DFT results

Al2O3-covered, arsenic-terminated GaAs(001), As atom (bonded to 2 Ga at 2.52 to 2.57 Å and 1 As at 2.53 Å; 0.0 Å from the defect's centre; 0.7 Å into the GaAs from the interface) at an As dangling bond (backed by two Ga and one As) (charge -1; 0.7 Å into the GaAs from the interface) in a stack by HSE06 ΔSCF (remark: atoms' shifts narrowly missed their lab check; one small model of the interface) → As 3d XPS chemical shift relative to the average binding energy inside defect-free GaAs -0.03 eV
Al2O3-covered, arsenic-terminated In0.5Ga0.5As(001), As atom (bonded to 1 H at 1.53 Å, 2 Ga at 2.49 to 2.50 Å and 1 In at 2.66 Å; bonded to the added H; 9.7 Å into the In0.5Ga0.5As from the other interface) at interstitial H (charge +1; 9.0 Å into the In0.5Ga0.5As from the interface) in a stack by HSE06 ΔSCF (remark: atoms' shifts narrowly missed their lab check; one small model of the interface; the alloy is an ordered stand-in) → As 3d BE shift vs. the same atom without the defect 0.90 eV